First-principles data

| compound | symmetry | system | functional | remark | result | observed |
|---|---|---|---|---|---|---|
| Y4SiSeS2 | P2/m | zirconium at the yttrium position (Zr_{Y}) (next to 3 S, 1 Se and 2 Si), substituted fraction x = 1/16 | PET-OMAD-S (machine-learned potential) | - | substitution energy E_sub 0.92 eV | - |
| GaIn2P3 | R3 | neutral phosphorus antisite on the gallium site (P_{Ga}) (site 2 of 2), 24 atoms per supercell, pure elements as reference | hybrid DFT (HSE06) | doubtful: it includes the strain energy of another functional's geometry | energy of formation 3.14 eV | - |
| Al2Ga3P4Sb | Imm2 | neutral phosphorus antisite on the gallium site (P_{Ga}) (site 1 of 3), 50 atoms per supercell, pure elements as reference | PET-MAD-S 1.6 (machine-learned potential) | - | energy of formation 2.71 eV | - |
| epsilon-FeSi-type NiSi | - | (001) face, slab thickness = 11.2 Å | DFT (r2SCAN) | - | work function 4.78 eV | NiSi (Pnma): work function = 4.84 eV (approximate value) |
| Cu12AlAg3 | Immm | - | DFT (r2SCAN) | - | volume per atom 12.8 Å³ per atom | - |
| CuFeHf2 | P4/mmm | - | DFT (r2SCAN) | - | volume per atom 16.3 Å³ per atom | - |
| Ga2In2PSb3 | R-3m | neutral indium monovacancy (V_{In}), 32-site supercell | DFT (r2SCAN) | - | electronic DOS in a window of about ±0.4 eV centered on the Fermi energy 0.477 states/eV per atom | - |
| Th2NSbO | I-4m2 | (100) face, slab thickness = 6.0 Å | DFT (LDA) | - | work function 2.81 eV | - |
| Al2In2PSb3 | Cm | (010) face, slab thickness = 8.7 Å | hybrid DFT (HSE06) | - | calculated electronic band gap 1.53 eV | - |
| Al3PtRu2 | Cmmm | nickel at the aluminum position (Ni_{Al}) (14-fold site), substituted fraction x = 1/12 | DFT (r2SCAN) | - | substitution energy E_sub 2.40 eV | - |
| RuCo3La2Ge4 | P-4m2 | neutral cobalt monovacancy (V_{Co}) (site 2 of 3), 30-site supercell | DFT (r2SCAN) | doubtful | total spin magnetic moment of the cell 3.28 μ_B | - |
| CdGePAs | Cc | silver at the cadmium position (Ag_{Cd}), 12.5% Ag doping | DFT (r2SCAN) | - | calculated largest spacing between adjacent energy levels near the Fermi level 0.581 eV; calculated HOMO-LUMO gap 0.000 eV | - |
| Sr2Rh | Fm-3m | (110) surface, 10.2 Å film | SCAN+rVV10 | doubtful: it includes the strain energy of another functional's geometry | surface energy per unit area 0.71 J m-2 | - |
| ScZrRuIr | F-43m | Hf substituting for Sc, 1 in 8 | DFT (PBEsol) | - | substitution energy E_sub 0.16 eV | - |
| Rh3Ir | I4/mmm | - | r²SCAN+rVV10 | - | electronic DOS in a window of about ±0.4 eV centered on the Fermi energy 1.141 states/eV per atom | - |
| ordered Mg3Ga0.5Al0.5 | P4/mmm | lead at the aluminum position (Pb_{Al}), substituted fraction x = 1/4 | SCAN+rVV10 | doubtful: it includes the strain energy of another functional's geometry | substitution energy E_sub -0.70 eV | - |